Relaxed structures from a DFT study of Sc on Pt's site at the 1/2⟨110⟩ 60° dislocation in Pt (Fm-3m)

They can include metastable forms and reference structures, such as a clean host or a free molecule. Learned potentials proposed many of the starting structures, and made any amorphous part.

The defect in the dipole's cell (Pt629Sc), relaxed in PBEsol with the first 423 atoms held:
630
Lattice="42.2779 0 -0.6929 1.1936 27.1104 0.6847 0 0 8.3149" pbc="T T T"
Pt 40.86 10.074 -0.264
Pt 42.398 12.442 -0.335
Pt 39.259 14.587 -0.259
Pt 14.929 1.365 -0.198
Pt 39.349 7.726 -0.17
Pt 36.134 9.88 -0.16
Pt 37.696 12.225 -0.211
Pt 41.211 3.319 -0.053
Pt 37.839 5.403 -0.083
Pt 34.557 14.402 -0.139
Pt 34.724 0.798 -0.013
Pt 39.685 1.034 0.012
Pt 36.293 3.096 -0.031
Pt 32.961 19.008 -0.016
Pt 28.44 18.987 0.079
Pt 30.981 21.285 0.077
Pt 6.497 8.136 0.16
Pt 23.827 19.183 0.162
Pt 19.104 19.406 0.208
Pt 25.807 21.382 0.175
Pt 20.867 21.591 0.25
Pt 27.601 23.53 0.167
Pt 3.283 10.302 0.276
Pt 32.673 23.462 0.268
Pt 22.611 23.738 0.27
Pt 1.832 7.935 0.397
Pt 3.902 3.552 0.641
Pt 0.425 5.613 0.55
Pt 34.325 25.638 0.584
Pt 2.385 1.282 0.67
Pt 5.384 5.79 0.67
Pt 7.409 1.505 0.841
Pt 36.349 21.351 0.757
Pt 37.831 23.591 0.782
Pt 42.799 23.824 0.782
Pt 39.347 25.862 0.753
Pt 41.306 21.53 0.872
Pt 39.896 19.208 1.022
Pt 40.049 12.33 1.115
Pt 41.607 14.702 1.062
Pt 38.444 16.842 1.143
Pt 12.444 1.446 1.191
Pt 9.064 3.68 1.159
Pt 41.734 7.829 1.162
Pt 38.498 9.97 1.181
Pt 35.341 12.139 1.224
Pt 36.91 14.479 1.191
Pt 14.135 3.605 1.255
Pt 40.266 5.507 1.277
Pt 10.762 5.854 1.346
Pt 36.963 7.631 1.253
Pt 13.284 8.148 1.343
Pt 33.757 16.672 1.294
Pt 35.228 19.006 1.259
Pt 37.2 0.908 1.405
Pt 42.171 1.156 1.377
Pt 38.747 3.204 1.353
Pt 8.763 8.133 1.436
Pt 30.706 18.963 1.42
Pt 2.049 26.11 1.411
Pt 7.009 26.345 1.436
Pt 10.299 10.499 1.458
Pt 11.866 12.784 1.473
Pt 13.451 15.044 1.499
Pt 8.742 15.061 1.545
Pt 15.062 17.283 1.539
Pt 10.327 17.362 1.539
Pt 26.149 19.072 1.509
Pt 7.154 19.589 1.536
Pt 28.346 21.308 1.51
Pt 3.893 21.74 1.505
Pt 8.726 21.892 1.52
Pt 30.121 23.47 1.534
Pt 5.439 24.047 1.453
Pt 5.625 10.413 1.583
Pt 7.17 12.741 1.56
Pt 4.032 14.919 1.631
Pt 5.595 17.263 1.58
Pt 21.477 19.298 1.577
Pt 2.381 19.417 1.591
Pt 16.719 19.502 1.596
Pt 11.931 19.631 1.558
Pt 33.658 21.317 1.557
Pt 23.322 21.483 1.603
Pt 13.566 21.857 1.617
Pt 25.098 23.625 1.606
Pt 10.327 24.161 1.561
Pt 4.186 8.041 1.68
Pt 0.937 10.184 1.742
Pt 2.468 12.557 1.679
Pt 0.869 17.07 1.684
Pt 18.426 21.693 1.653
Pt 20.14 23.853 1.695
Pt 15.229 24.049 1.711
Pt 11.971 26.372 1.709
Pt 16.908 26.219 1.792
Pt 2.878 5.714 1.933
Pt 1.406 3.435 2.005
Pt 35.275 23.471 2.022
Pt 4.893 1.414 2.082
Pt 36.84 25.73 2.113
Pt 41.839 25.987 2.124
Pt 6.46 3.672 2.175
Pt 40.326 23.708 2.189
Pt 42.273 19.314 2.337
Pt 38.853 21.428 2.261
Pt 42.398 12.442 2.437
Pt 40.791 16.959 2.449
Pt 9.943 1.492 2.474
Pt 40.859 10.074 2.507
Pt 39.259 14.587 2.513
Pt 37.541 19.102 2.509
Pt 14.929 1.365 2.573
Pt 8.079 5.824 2.644
Pt 39.349 7.726 2.602
Pt 36.134 9.88 2.612
Pt 37.696 12.225 2.561
Pt 34.557 14.402 2.632
Pt 36.102 16.73 2.608
Pt 36.293 3.096 2.741
Pt 41.211 3.319 2.719
Pt 11.615 3.668 2.662
Pt 37.839 5.403 2.688
Pt 13.394 5.828 2.683
Pt 34.724 0.798 2.759
Pt 39.685 1.034 2.783
Pt 11.017 8.177 2.773
Pt 12.629 10.482 2.798
Pt 14.214 12.732 2.826
Pt 32.961 19.008 2.756
Pt 30.98 21.285 2.848
Pt 2.986 23.939 2.84
Pt 4.534 26.236 2.789
Pt 6.497 8.136 2.932
Pt 7.97 10.47 2.898
Pt 9.519 12.784 2.899
Pt 15.803 14.967 2.87
Pt 11.096 15.078 2.904
Pt 17.423 17.193 2.923
Pt 7.96 17.331 2.938
Pt 12.695 17.344 2.923
Pt 28.44 18.987 2.851
Pt 23.827 19.183 2.934
Pt 4.767 19.512 2.939
Pt 9.541 19.634 2.925
Pt 25.807 21.382 2.947
Pt 1.466 21.637 2.916
Pt 6.312 21.83 2.886
Pt 11.142 21.902 2.95
Pt 27.601 23.53 2.939
Pt 7.883 24.131 2.87
Pt 9.486 26.403 2.935
Pt 3.283 10.302 3.048
Pt 4.817 12.664 3.001
Pt 6.387 15.004 2.968
Pt 3.231 17.173 3.01
Pt 19.104 19.406 2.98
Pt 14.325 19.58 2.967
Pt 20.867 21.591 3.021
Pt 15.994 21.783 3.035
Pt 32.672 23.462 3.04
Pt 22.611 23.738 3.042
Pt 12.779 24.121 3.044
Pt 1.679 14.814 3.077
Pt 17.681 23.958 3.103
Pt 1.832 7.935 3.169
Pt 14.443 26.308 3.173
Pt 0.425 5.613 3.322
Pt 2.385 1.282 3.441
Pt 3.902 3.552 3.412
Pt 5.385 5.79 3.442
Pt 34.325 25.638 3.356
Pt 36.348 21.351 3.529
Pt 39.347 25.862 3.524
Pt 7.409 1.505 3.613
Pt 41.306 21.53 3.643
Pt 37.831 23.591 3.554
Pt 42.799 23.824 3.553
Pt 41.607 14.702 3.833
Pt 39.896 19.208 3.794
Pt 9.064 3.68 3.931
Pt 41.734 7.829 3.933
Pt 40.049 12.33 3.886
Pt 38.444 16.842 3.915
Pt 12.444 1.446 3.963
Pt 14.135 3.605 4.027
Pt 40.266 5.507 4.048
Pt 36.963 7.631 4.025
Pt 38.498 9.97 3.953
Pt 35.341 12.139 3.996
Pt 36.91 14.479 3.962
Pt 35.228 19.006 4.031
Pt 42.171 1.156 4.149
Pt 38.747 3.204 4.125
Pt 10.763 5.854 4.118
Pt 13.284 8.148 4.114
Pt 33.757 16.672 4.065
Pt 37.2 0.908 4.177
Pt 8.763 8.133 4.208
Pt 10.299 10.499 4.23
Pt 11.866 12.784 4.245
Pt 30.706 18.963 4.192
Pt 5.439 24.047 4.225
Pt 2.049 26.11 4.182
Pt 7.009 26.345 4.208
Pt 7.17 12.741 4.331
Pt 13.451 15.044 4.271
Pt 8.742 15.061 4.316
Pt 15.062 17.283 4.311
Pt 10.327 17.362 4.311
Pt 26.149 19.072 4.281
Pt 21.477 19.298 4.349
Pt 7.153 19.589 4.308
Pt 11.931 19.631 4.33
Pt 28.345 21.308 4.282
Pt 33.657 21.317 4.329
Pt 3.893 21.74 4.277
Pt 8.726 21.892 4.292
Pt 30.12 23.47 4.306
Pt 10.327 24.161 4.332
Pt 5.625 10.413 4.355
Pt 2.468 12.557 4.45
Pt 4.032 14.919 4.403
Pt 5.595 17.263 4.352
Pt 2.381 19.417 4.362
Pt 16.719 19.502 4.367
Pt 23.322 21.483 4.375
Pt 18.426 21.693 4.425
Pt 13.566 21.857 4.389
Pt 25.097 23.625 4.377
Pt 4.186 8.041 4.452
Pt 0.937 10.184 4.514
Pt 0.869 17.07 4.456
Pt 20.14 23.853 4.467
Pt 15.229 24.049 4.482
Pt 11.971 26.372 4.48
Pt 16.908 26.219 4.564
Pt 2.878 5.714 4.705
Pt 1.406 3.435 4.777
Pt 35.275 23.471 4.794
Pt 4.894 1.414 4.854
Pt 6.46 3.672 4.947
Pt 36.84 25.729 4.884
Pt 41.839 25.987 4.895
Pt 38.853 21.428 5.033
Pt 40.325 23.708 4.96
Pt 42.273 19.314 5.109
Pt 9.943 1.492 5.246
Pt 42.398 12.442 5.208
Pt 40.791 16.959 5.22
Pt 14.929 1.365 5.345
Pt 40.859 10.074 5.279
Pt 37.696 12.225 5.332
Pt 39.259 14.587 5.284
Pt 37.541 19.102 5.281
Pt 11.615 3.668 5.433
Pt 8.079 5.824 5.416
Pt 39.349 7.726 5.373
Pt 36.134 9.88 5.384
Pt 34.557 14.402 5.404
Pt 36.102 16.73 5.38
Pt 34.724 0.798 5.53
Pt 36.293 3.096 5.513
Pt 41.211 3.319 5.491
Pt 37.839 5.403 5.46
Pt 13.394 5.828 5.455
Pt 11.017 8.177 5.545
Pt 32.961 19.008 5.528
Pt 39.685 1.034 5.555
Pt 12.629 10.482 5.569
Pt 14.214 12.732 5.597
Pt 15.803 14.967 5.641
Pt 28.44 18.987 5.622
Pt 30.98 21.285 5.62
Pt 2.986 23.939 5.612
Pt 7.883 24.131 5.642
Pt 4.534 26.236 5.56
Pt 6.497 8.136 5.703
Pt 7.97 10.47 5.67
Pt 9.519 12.784 5.67
Pt 6.387 15.004 5.739
Pt 11.096 15.078 5.675
Pt 17.423 17.193 5.695
Pt 7.96 17.331 5.71
Pt 12.695 17.344 5.695
Pt 23.827 19.183 5.705
Pt 4.767 19.512 5.711
Pt 9.541 19.634 5.697
Pt 14.325 19.58 5.739
Pt 25.806 21.382 5.718
Pt 1.465 21.637 5.688
Pt 6.312 21.83 5.658
Pt 11.142 21.902 5.722
Pt 27.6 23.529 5.711
Pt 9.486 26.403 5.706
Pt 3.283 10.302 5.819
Pt 4.817 12.664 5.772
Pt 1.679 14.814 5.848
Pt 3.231 17.173 5.782
Pt 19.104 19.406 5.751
Pt 20.867 21.591 5.793
Pt 15.994 21.783 5.807
Pt 32.672 23.462 5.812
Pt 22.61 23.738 5.813
Pt 12.779 24.121 5.815
Pt 1.832 7.935 5.94
Pt 17.68 23.958 5.875
Pt 14.443 26.308 5.944
Pt 0.425 5.613 6.093
Pt 34.325 25.638 6.127
Pt 2.385 1.282 6.213
Pt 3.902 3.552 6.184
Pt 5.385 5.79 6.213
Pt 36.348 21.351 6.3
Pt 37.831 23.591 6.326
Pt 42.799 23.824 6.325
Pt 39.347 25.862 6.296
Pt 7.409 1.505 6.384
Pt 41.306 21.53 6.415
Pt 41.607 14.702 6.605
Pt 39.896 19.208 6.565
Pt 12.444 1.446 6.735
Pt 9.064 3.68 6.702
Pt 41.734 7.829 6.705
Pt 38.498 9.97 6.725
Pt 40.049 12.33 6.658
Pt 36.91 14.479 6.734
Pt 38.444 16.842 6.686
Pt 14.135 3.605 6.798
Pt 40.266 5.507 6.82
Pt 36.963 7.631 6.797
Pt 35.341 12.139 6.768
Pt 33.757 16.672 6.837
Pt 35.228 19.006 6.802
Pt 37.2 0.908 6.948
Pt 42.171 1.156 6.921
Pt 38.747 3.204 6.897
Pt 10.762 5.854 6.889
Pt 13.284 8.148 6.886
Pt 8.763 8.133 6.98
Pt 10.299 10.499 7.002
Pt 11.866 12.784 7.017
Pt 13.451 15.044 7.042
Pt 30.706 18.962 6.963
Pt 3.893 21.74 7.048
Pt 5.439 24.047 6.996
Pt 2.049 26.11 6.954
Pt 7.009 26.345 6.979
Pt 5.625 10.413 7.126
Pt 7.17 12.741 7.103
Pt 8.742 15.061 7.088
Pt 5.595 17.263 7.123
Pt 15.062 17.283 7.083
Pt 10.327 17.362 7.083
Pt 26.149 19.072 7.053
Pt 21.477 19.298 7.12
Pt 2.381 19.417 7.134
Pt 16.719 19.502 7.139
Pt 7.153 19.589 7.08
Pt 11.931 19.631 7.101
Pt 28.345 21.308 7.054
Pt 33.657 21.317 7.101
Pt 23.322 21.483 7.147
Pt 8.726 21.892 7.063
Pt 30.12 23.47 7.078
Pt 25.097 23.625 7.149
Pt 10.327 24.161 7.104
Pt 4.186 8.041 7.224
Pt 2.468 12.557 7.222
Pt 4.032 14.919 7.174
Pt 0.869 17.07 7.227
Pt 18.426 21.693 7.196
Pt 13.566 21.857 7.16
Pt 20.14 23.853 7.239
Pt 0.937 10.184 7.286
Pt 15.229 24.049 7.254
Pt 16.908 26.219 7.336
Pt 11.971 26.372 7.252
Pt 1.406 3.435 7.549
Pt 2.878 5.714 7.477
Pt 4.893 1.414 7.625
Pt 35.275 23.471 7.566
Pt 6.46 3.672 7.718
Pt 40.325 23.708 7.732
Pt 36.84 25.729 7.656
Pt 41.839 25.987 7.667
Pt 38.853 21.428 7.804
Pt 42.273 19.314 7.88
Pt 9.943 1.492 8.018
Pt 40.791 16.959 7.992
Pt 37.541 19.102 8.053
Pt 11.615 3.668 8.205
Pt 8.079 5.824 8.187
Pt 13.393 5.828 8.227
Pt 36.102 16.73 8.152
Pt 11.017 8.177 8.317
Pt 12.629 10.482 8.341
Pt 4.533 26.236 8.332
Pt 7.97 10.47 8.442
Pt 14.214 12.732 8.369
Pt 9.519 12.784 8.442
Pt 15.803 14.967 8.413
Pt 11.096 15.078 8.447
Pt 6.312 21.83 8.429
Pt 2.986 23.939 8.384
Pt 7.883 24.131 8.414
Pt 4.817 12.664 8.544
Pt 6.387 15.004 8.511
Pt 17.423 17.193 8.467
Pt 7.96 17.331 8.482
Pt 12.695 17.344 8.467
Pt 4.767 19.512 8.483
Pt 9.541 19.634 8.468
Pt 14.325 19.58 8.511
Pt 1.465 21.637 8.46
Pt 11.142 21.902 8.493
Pt 9.485 26.403 8.478
Pt 1.679 14.814 8.62
Pt 3.231 17.173 8.554
Pt 15.994 21.783 8.578
Pt 17.68 23.958 8.647
Pt 12.779 24.121 8.587
Pt 14.443 26.308 8.716
Pt 24.83 0.913 -0.368
Pt 29.765 0.765 -0.281
Pt 19.889 1.141 -0.293
Pt 26.514 3.068 -0.291
Pt 28.16 5.287 -0.188
Pt 23.313 5.45 -0.22
Pt 31.403 2.981 -0.137
Pt 33.008 5.249 -0.096
Pt 29.825 7.508 -0.146
Pt 25.011 7.639 -0.137
Pt 34.583 7.553 -0.113
Pt 31.406 9.779 -0.118
Pt 26.666 9.85 -0.119
Pt 28.277 12.091 -0.079
Pt 32.985 12.081 -0.123
Pt 23.572 12.298 -0.058
Pt 29.862 14.355 -0.052
Pt 25.169 14.501 0.009
Pt 31.428 16.642 -0.038
Pt 20.489 14.743 0.061
Pt 26.769 16.726 0.053
Pt 22.11 16.967 0.121
Pt 29.295 25.686 0.234
Pt 24.326 25.876 0.279
Pt 19.376 26.112 0.375
Pt 27.292 0.824 1.028
Pt 22.36 1.023 1.047
Pt 17.406 1.258 1.142
Pt 24.056 3.183 1.098
Pt 28.949 3.019 1.154
Pt 19.126 3.395 1.151
Pt 30.587 5.24 1.245
Pt 25.735 5.364 1.177
Pt 20.878 5.548 1.178
Pt 15.931 5.751 1.247
Pt 27.4 7.559 1.233
Pt 22.628 7.732 1.221
Pt 32.247 0.74 1.261
Pt 33.847 3.011 1.325
Pt 35.42 5.311 1.309
Pt 32.194 7.507 1.271
Pt 17.893 7.949 1.266
Pt 29.031 9.793 1.269
Pt 33.769 9.811 1.255
Pt 24.306 9.934 1.269
Pt 19.615 10.167 1.3
Pt 30.632 12.063 1.289
Pt 25.925 12.159 1.32
Pt 32.21 14.358 1.292
Pt 14.957 10.408 1.369
Pt 21.238 12.391 1.357
Pt 16.559 12.637 1.41
Pt 27.514 14.404 1.366
Pt 22.829 14.615 1.424
Pt 29.097 16.659 1.394
Pt 18.149 14.86 1.466
Pt 24.441 16.837 1.477
Pt 19.771 17.084 1.527
Pt 26.806 25.77 1.622
Pt 31.794 25.647 1.724
Pt 21.849 25.992 1.714
Pt 24.825 0.92 2.405
Pt 29.762 0.766 2.489
Pt 19.873 1.129 2.478
Pt 26.499 3.094 2.492
Pt 21.577 3.262 2.5
Pt 31.4 2.982 2.634
Pt 16.64 3.508 2.587
Pt 28.161 5.283 2.582
Pt 23.316 5.452 2.55
Pt 18.419 5.651 2.591
Pt 29.793 7.509 2.636
Sc 25.01 7.639 2.606
Pt 20.254 7.836 2.62
Pt 32.986 12.081 2.648
Pt 33.004 5.248 2.675
Pt 34.578 7.552 2.657
Pt 15.573 8.061 2.685
Pt 26.663 9.84 2.65
Pt 31.399 9.778 2.654
Pt 21.955 10.045 2.665
Pt 17.284 10.295 2.717
Pt 28.29 12.113 2.694
Pt 23.58 12.26 2.722
Pt 29.868 14.368 2.719
Pt 31.429 16.644 2.734
Pt 18.9 12.514 2.768
Pt 25.17 14.488 2.781
Pt 20.49 14.738 2.831
Pt 26.768 16.724 2.824
Pt 22.11 16.961 2.891
Pt 29.292 25.689 3.005
Pt 24.326 25.875 3.05
Pt 19.373 26.11 3.146
Pt 27.291 0.824 3.793
Pt 22.357 1.02 3.82
Pt 17.407 1.259 3.916
Pt 28.95 3.018 3.927
Pt 24.051 3.18 3.87
Pt 19.125 3.395 3.925
Pt 25.736 5.356 3.939
Pt 20.875 5.546 3.949
Pt 32.247 0.74 4.032
Pt 30.587 5.24 4.018
Pt 15.93 5.75 4.017
Pt 32.194 7.507 4.038
Pt 27.398 7.554 3.995
Pt 22.628 7.727 3.987
Pt 17.893 7.948 4.031
Pt 29.03 9.791 4.04
Pt 33.769 9.811 4.025
Pt 24.307 9.929 4.034
Pt 33.847 3.011 4.095
Pt 35.42 5.311 4.079
Pt 19.615 10.167 4.075
Pt 14.957 10.408 4.14
Pt 30.633 12.063 4.061
Pt 25.925 12.155 4.091
Pt 21.239 12.39 4.129
Pt 27.513 14.401 4.139
Pt 32.211 14.358 4.066
Pt 16.559 12.637 4.181
Pt 22.829 14.614 4.192
Pt 18.149 14.861 4.237
Pt 29.096 16.657 4.168
Pt 24.441 16.837 4.246
Pt 19.771 17.084 4.297
Pt 26.804 25.769 4.392
Pt 31.793 25.648 4.495
Pt 21.848 25.991 4.487
Pt 24.827 0.912 5.176
Pt 19.887 1.14 5.25
Pt 29.765 0.765 5.259
Pt 26.517 3.061 5.274
Pt 21.598 3.283 5.273
Pt 23.31 5.445 5.321
Pt 25.011 7.629 5.346
Pt 31.404 2.981 5.406
Pt 16.641 3.509 5.359
Pt 33.008 5.249 5.445
Pt 28.16 5.285 5.353
Pt 18.411 5.651 5.363
Pt 29.823 7.508 5.419
Pt 34.582 7.553 5.427
Pt 20.226 7.837 5.404
Pt 26.664 9.845 5.421
Pt 31.406 9.779 5.425
Pt 21.958 10.048 5.436
Pt 32.985 12.081 5.419
Pt 15.569 8.06 5.455
Pt 17.283 10.295 5.489
Pt 28.276 12.089 5.465
Pt 23.573 12.288 5.502
Pt 18.899 12.518 5.539
Pt 29.861 14.354 5.49
Pt 31.428 16.642 5.506
Pt 25.168 14.498 5.553
Pt 20.489 14.743 5.601
Pt 26.768 16.725 5.595
Pt 22.11 16.967 5.661
Pt 29.293 25.686 5.774
Pt 24.324 25.875 5.822
Pt 19.375 26.112 5.919
Pt 27.304 0.803 6.568
Pt 22.362 1.024 6.591
Pt 24.062 3.177 6.641
Pt 17.411 1.26 6.687
Pt 28.956 3.016 6.698
Pt 19.129 3.397 6.696
Pt 25.737 5.357 6.716
Pt 20.868 5.548 6.721
Pt 32.248 0.74 6.804
Pt 30.593 5.237 6.789
Pt 15.924 5.749 6.79
Pt 32.216 7.508 6.812
Pt 27.402 7.559 6.772
Pt 22.627 7.73 6.762
Pt 17.873 7.948 6.806
Pt 29.036 9.789 6.812
Pt 33.773 9.815 6.798
Pt 24.307 9.938 6.809
Pt 19.613 10.173 6.845
Pt 30.631 12.061 6.832
Pt 32.208 14.357 6.836
Pt 33.848 3.011 6.867
Pt 35.421 5.312 6.852
Pt 14.957 10.408 6.912
Pt 25.922 12.166 6.864
Pt 21.235 12.399 6.9
Pt 27.513 14.4 6.909
Pt 29.097 16.654 6.938
Pt 16.559 12.637 6.953
Pt 22.824 14.638 6.965
Pt 18.149 14.862 7.009
Pt 24.443 16.846 7.019
Pt 19.772 17.085 7.069
Pt 26.804 25.765 7.164
Pt 31.794 25.647 7.267
Pt 21.849 25.994 7.258
Pt 21.601 3.285 8.044
Pt 16.641 3.509 8.13
Pt 18.412 5.651 8.136
Pt 20.225 7.837 8.153
Pt 15.57 8.06 8.23
Pt 21.957 10.051 8.208
Pt 17.283 10.295 8.261
Pt 18.899 12.518 8.311

The defect in the perfect supercell (Pt242Sc), relaxed in PBEsol with the first 39 atoms held:
243
Lattice="21.6026 0 1.3858 12.0015 20.3671 1.3858 0 0 8.3149" pbc="T T T"
Pt 7.201 6.789 1.386
Pt 8.801 9.052 1.386
Pt 8.001 4.526 2.772
Pt 9.601 6.789 2.772
Pt 6.401 9.052 2.772
Pt 11.201 9.052 2.772
Pt 25.603 9.052 2.772
Pt 17.602 11.315 2.772
Pt 22.403 11.315 2.772
Pt 19.202 13.578 2.772
Pt 20.803 15.841 2.772
Pt 7.201 6.789 4.157
Pt 8.801 9.052 4.157
Pt 20.002 11.315 4.157
Pt 21.603 13.578 4.157
Pt 8.001 4.526 5.543
Pt 9.601 6.789 5.543
Pt 6.401 9.052 5.543
Pt 11.201 9.052 5.543
Pt 25.603 9.052 5.543
Pt 17.602 11.315 5.543
Pt 22.403 11.315 5.543
Pt 19.202 13.578 5.543
Pt 20.803 15.841 5.543
Pt 7.201 6.789 6.929
Pt 8.801 9.052 6.929
Pt 20.002 11.315 6.929
Pt 21.603 13.578 6.929
Pt 8.001 4.526 8.315
Pt 9.601 6.789 8.315
Pt 6.401 9.052 8.315
Pt 11.201 9.052 8.315
Pt 25.603 9.052 8.315
Pt 17.602 11.315 8.315
Pt 22.403 11.315 8.315
Pt 19.202 13.578 8.315
Pt 20.803 15.841 8.315
Pt 20.002 11.315 9.701
Pt 21.603 13.578 9.701
Pt 2.426 -0.001 1.397
Pt 7.209 0.001 1.385
Pt 11.999 0 1.383
Pt 16.809 0.001 1.382
Pt 4.004 2.263 1.387
Pt 8.803 2.266 1.385
Pt 13.604 2.261 1.386
Pt 18.404 2.256 1.381
Pt 5.6 4.526 1.386
Pt 10.403 4.527 1.386
Pt 15.205 4.526 1.386
Pt 12.001 6.788 1.385
Pt 16.801 6.793 1.383
Pt 13.6 9.053 1.386
Pt 10.401 11.315 1.386
Pt 15.203 11.315 1.386
Pt 12.002 13.574 1.384
Pt 13.599 15.842 1.388
Pt 19.203 0 2.742
Pt 4.827 0 2.772
Pt 9.598 0 2.77
Pt 14.379 0.001 2.782
Pt 1.601 2.258 2.773
Pt 6.407 2.267 2.772
Pt 11.201 2.265 2.771
Pt 16.006 2.26 2.77
Pt 20.799 2.258 2.771
Pt 3.198 4.524 2.772
Pt 12.804 4.525 2.771
Pt 17.594 4.548 2.781
Pt 22.401 4.523 2.772
Pt 4.8 6.788 2.772
Pt 14.4 6.791 2.77
Pt 19.202 6.792 2.771
Pt 24.003 6.789 2.772
Pt 16 9.058 2.77
Pt 20.803 9.05 2.771
Pt 8.001 11.317 2.772
Pt 12.803 11.31 2.771
Pt 27.204 11.313 2.773
Pt 9.602 13.576 2.773
Pt 14.403 13.577 2.771
Pt 24.001 13.578 2.773
Pt 28.803 13.578 2.772
Pt 11.21 15.818 2.783
Pt 16.001 15.842 2.772
Pt 25.605 15.842 2.772
Pt 30.405 15.849 2.772
Pt 12.799 18.108 2.772
Pt 17.606 18.103 2.771
Pt 22.404 18.104 2.771
Pt 27.211 18.108 2.771
Pt 32.005 18.11 2.768
Pt 2.424 -0.001 4.148
Pt 7.204 0 4.159
Pt 11.975 0 4.157
Pt 16.805 0 4.157
Pt 21.6 0 4.158
Pt 4.003 2.262 4.158
Pt 8.802 2.265 4.158
Pt 13.598 2.264 4.157
Pt 18.404 2.261 4.157
Pt 5.599 4.526 4.158
Pt 10.402 4.526 4.157
Pt 15.2 4.528 4.157
Pt 19.998 4.526 4.157
Pt 12.001 6.787 4.157
Pt 16.794 6.814 4.157
Pt 21.602 6.787 4.157
Pt 13.601 9.05 4.157
Pt 18.404 9.057 4.157
Pt 23.203 9.051 4.158
Pt 10.399 11.309 4.158
Pt 15.202 11.317 4.158
Pt 24.803 11.315 4.158
Pt 12.01 13.554 4.159
Pt 16.802 13.58 4.158
Pt 26.404 13.579 4.157
Pt 13.603 15.839 4.159
Pt 18.401 15.841 4.158
Pt 23.205 15.841 4.157
Pt 28.006 15.845 4.157
Pt 15.206 18.104 4.158
Pt 20.002 18.102 4.157
Pt 24.801 18.105 4.157
Pt 29.608 18.109 4.155
Pt 4.803 0 5.547
Pt 9.594 -0.001 5.545
Pt 14.376 0.001 5.532
Pt 1.593 2.259 5.544
Pt 6.4 2.263 5.544
Pt 11.198 2.264 5.545
Pt 16.005 2.26 5.543
Pt 20.799 2.259 5.546
Pt 3.199 4.525 5.543
Pt 12.803 4.525 5.543
Pt 17.594 4.549 5.532
Pt 22.4 4.523 5.544
Pt 4.803 6.789 5.542
Pt 14.4 6.79 5.545
Pt 19.201 6.792 5.542
Pt 24.003 6.788 5.544
Pt 16 9.057 5.544
Pt 20.803 9.051 5.543
Pt 8 11.317 5.544
Pt 12.803 11.309 5.545
Pt 27.203 11.316 5.543
Pt 9.601 13.576 5.544
Pt 14.404 13.577 5.545
Pt 24.004 13.579 5.543
Pt 28.804 13.581 5.543
Pt 11.209 15.819 5.534
Pt 16 15.842 5.544
Pt 25.605 15.843 5.543
Pt 30.408 15.841 5.544
Pt 12.797 18.107 5.545
Pt 17.603 18.102 5.545
Pt 22.397 18.1 5.543
Pt 27.203 18.109 5.543
Pt 32.002 18.106 5.544
Pt 19.202 0.001 5.573
Pt 2.393 -0.001 6.93
Pt 7.202 -0.001 6.93
Pt 11.997 0 6.931
Pt 16.808 0.001 6.933
Pt 21.595 -0.001 6.934
Pt 3.995 2.261 6.93
Pt 8.8 2.265 6.93
Pt 13.602 2.261 6.928
Pt 18.401 2.257 6.933
Pt 5.599 4.526 6.929
Pt 10.403 4.527 6.93
Pt 15.205 4.526 6.927
Pt 20.001 4.519 6.929
Pt 12.001 6.788 6.929
Pt 16.801 6.793 6.931
Pt 21.603 6.789 6.929
Pt 13.6 9.053 6.929
Pt 18.403 9.052 6.929
Pt 23.202 9.054 6.928
Pt 10.401 11.315 6.93
Pt 15.203 11.314 6.929
Pt 24.803 11.316 6.928
Pt 12.002 13.574 6.932
Pt 16.802 13.579 6.93
Pt 26.404 13.579 6.929
Pt 13.598 15.841 6.929
Pt 18.401 15.84 6.93
Pt 23.204 15.842 6.929
Pt 28.005 15.844 6.929
Pt 15.2 18.106 6.929
Pt 20 18.101 6.93
Pt 24.8 18.104 6.929
Pt 29.607 18.109 6.93
Pt 4.805 0 8.313
Pt 9.601 0.001 8.314
Pt 14.409 0.001 8.315
Sc 19.202 0 8.315
Pt 1.593 2.259 8.316
Pt 6.401 2.263 8.315
Pt 11.202 2.264 8.315
Pt 16.005 2.261 8.314
Pt 20.794 2.251 8.316
Pt 3.2 4.526 8.316
Pt 12.806 4.525 8.315
Pt 17.604 4.52 8.315
Pt 22.415 4.544 8.315
Pt 4.803 6.789 8.316
Pt 14.401 6.789 8.315
Pt 19.203 6.784 8.314
Pt 24.011 6.8 8.315
Pt 16.001 9.053 8.315
Pt 20.802 9.051 8.315
Pt 8.001 11.316 8.315
Pt 12.803 11.314 8.316
Pt 27.203 11.311 8.314
Pt 9.6 13.584 8.316
Pt 14.402 13.578 8.316
Pt 24.001 13.578 8.314
Pt 28.803 13.578 8.315
Pt 11.2 15.847 8.316
Pt 15.998 15.842 8.316
Pt 25.604 15.841 8.314
Pt 30.404 15.849 8.316
Pt 12.799 18.106 8.316
Pt 17.602 18.103 8.315
Pt 22.403 18.104 8.315
Pt 27.21 18.108 8.315
Pt 32.003 18.111 8.32
Pt 21.597 -0.001 9.697
Pt 20.002 4.518 9.7
Pt 21.603 6.789 9.701
Pt 18.403 9.052 9.7
Pt 23.203 9.056 9.702
Pt 24.803 11.315 9.701
Pt 16.802 13.579 9.701
Pt 26.396 13.567 9.7
Pt 18.401 15.841 9.7
Pt 23.205 15.842 9.701
Pt 27.991 15.823 9.701
Pt 15.202 18.106 9.702
Pt 20.004 18.102 9.7
Pt 24.809 18.106 9.7
Pt 29.613 18.116 9.701
